RuO$_{2}$(100) (P4$_{2}$/mnm) grown on CuAl$_{2}$(211) (I4/mcm); r2SCAN+rVV10; work of separation: 4.01 J/m²; shortest distance across: 1.75 Å; contact potential: 1.55 eV
Ge$_{2}$O$_{7}$Tl$_{2}$ (C2/m); hybrid DFT (HSE06); theoretical least direct gap: 2.30 eV; theoretical band gap with spin-orbit coupling: 1.94 eV
interface of Ga$_{0.5}$Al$_{0.5}$N with AlN, (0001) orientation, at the in-plane lattice constant of AlN; HSE06 + SOC; electron barrier from the first layer into the second: 0.818 eV; theoretical first layer's gap: 4.37 eV; theoretical second layer's gap: 5.64 eV
Fm-3m Th(111) on P63mc AlN(0001)B, fit 2; r2SCAN+rVV10; shortest distance across: 2.39 Å; interface dipole: -0.734 eV
NbGe$_{2}$(0001) (P6$_{2}$22) grown on CaSe(100) (Fm-3m); r2SCAN+rVV10; shortest distance across: 2.73 Å; interface dipole: 0.957 eV
interface of Cd$_{0.4375}$Zn$_{0.5625}$Te with MgTe, (110) orientation, at the in-plane lattice constant of Zn$_{0.1875}$Cd$_{0.8125}$Te; HSE06 + SOC; electron barrier from the first layer into the second: 0.886 eV; hole barrier from the first layer into the second: 0.808 eV; theoretical first layer's gap: 1.32 eV; theoretical second layer's gap: 3.01 eV
BeTe(110)–HfC interface; r2SCAN with HSE06 band edges (remark: this method failed a lab check: a barrier's change between two contacts on one III–V crystal; this method failed a lab check: a barrier's change between two nitrides or other such compounds on Si or Ge); electron barrier: 1.43 eV; hole barrier: 0.981 eV
Pt(110) (Fm-3m) grown on GaN(110) (F-43m); r2SCAN+rVV10; shortest distance across: 2.10 Å; interface dipole: 0.572 eV
MgO$_{2}$V (R-3m); hybrid DFT (HSE06); theoretical band gap: 3.25 eV
Pd(100) (Fm-3m) deposited on LiF(100) (Fm-3m); r2SCAN+rVV10 with HSE06 band edges (remark: this method failed a lab check: a barrier's change between two metals on one substrate); electron barrier: 6.27 eV; hole barrier: 5.58 eV
Hf$_{3}$O$_{8}$Pd (P1); DFT (r2SCAN); net moment: 0.00 μB/atom
B$_{4}$TaZr (P6/mmm); DFT (r2SCAN); bulk modulus: 278 GPa
Ti(0001)/LiYF$_{4}$(101) (scheelite type); r2SCAN+rVV10 (remark: this method failed a lab check: a work of adhesion's change between two substrates); work of separation: 1.09 J/m²; work of adhesion (at most twice the metal's surface energy): 1.09 J/m²; contact angle: 123 degrees
Hf7ZrO16 (I-4m2); DFT (r2SCAN); energy of formation: -3.75 eV/atom
amorphous ZrO2 on 4H-SiC; dielectric-dependent PBE0 (remark: a learned potential made the glass); theoretical insulator gap: 5.45 eV
monolayer GeBi$_{2}$Te$_{4}$ stacked on monolayer phosphorene; r2SCAN+rVV10; binding energy: 17.2 meV/Å²; spacing: 3.51 Å; interface dipole: -0.0663 eV
ZnSe(110) (F-43m) grown on CaCd$_{2}$Sb$_{2}$(0001) (P-3m1); r2SCAN+rVV10; work of separation: 0.497 J/m²; shortest distance across: 2.71 Å; interface dipole: 0.471 eV
CuGaSe$_{2}$(110) (I-42d) grown on Si(110) (Fd-3m); r2SCAN+rVV10; work of separation: 2.05 J/m²; shortest distance across: 2.23 Å; interface dipole: -0.283 eV
NbAs(001) (I4$_{1}$md) deposited on ZnO(11-20) (P6$_{3}$mc); r2SCAN+rVV10 with HSE06 band edges (remark: this method failed a lab check: a barrier's change between two metals on one substrate); electron barrier: -0.0314 eV; hole barrier: 2.55 eV
P-3m1 CaO2H2(0001) on P4/nmm AcOCl(001); r2SCAN+rVV10 with HSE06 band edges; valence offset (film less substrate): 1.48 eV; conduction offset (film less substrate): 1.94 eV
R-3m Al4C3(0001) on P63/mmc Al5C3N(0001); r2SCAN+rVV10 with HSE06 band edges; valence offset (film less substrate): 0.186 eV; conduction offset (film less substrate): 0.0284 eV
NaCl(110) (Fm-3m)/PbTiO$_{3}$(100) (P4mm), coincidence cell 2; r2SCAN+rVV10 with HSE06 band edges; valence offset (film less substrate): -1.28 eV; conduction offset (film less substrate): 2.55 eV
N$_{7}$NaSi$_{5}$ (P6$_{3}$mc); DFT (r2SCAN); net moment: 0.00 μB/atom
NaF(100) (Fm-3m) grown on Li$_{2}$O(111) (Fm-3m); r2SCAN+rVV10; work of separation: 0.319 J/m²; shortest distance across: 2.06 Å; interface dipole: -0.447 eV
O$_{2}$S (Aea2); r2SCAN+rVV10; shear modulus: 6 GPa; Young's modulus: 16 GPa
OsRh on amorphous HfSiO4; DFT (r2SCAN) (remark: a learned potential made the glass); work function of the parted electrode: 4.63 eV; unrelaxed work of separation: 0.978 J/m²
1L-TiS$_{3}$ on a NiTe$_{2}$ electrode; r2SCAN+rVV10; unrelaxed work of separation: 0.366 J/m²; spacing: 3.22 Å; work function of the contact: 4.65 eV; change of vacuum level on adding the sheet: 0.376 eV
SiO$_{2}$(101) (P4$_{1}$2$_{1}$2)/SnS$_{2}$(0001) (P-3m1); r2SCAN+rVV10 with HSE06 band edges; valence offset (film less substrate): -2.22 eV; conduction offset (film less substrate): 3.05 eV
Pt(100) (Fm-3m) grown on Cu$_{3}$Sn(021) (Pmmn), coincidence cell 4; r2SCAN+rVV10; work of separation: 3.86 J/m²; shortest distance across: 2.50 Å; contact potential: 1.29 eV
B$_{2}$DyTc (Pnma); DFT (r2SCAN); shear modulus: 130 GPa; Young's modulus: 319 GPa
Mg$_{3}$P$_{2}$(110) (Ia-3) grown on SiC(110) (F-43m); r2SCAN+rVV10; work of separation: 2.19 J/m²; shortest distance across: 2.11 Å; interface dipole: -1.09 eV
amorphous Hf2Sc2O7 on GaN; r2SCAN with hybrid band edges (remark: a learned potential made the glass; this method failed a lab check: barrier for electrons); electron barrier: 1.90 eV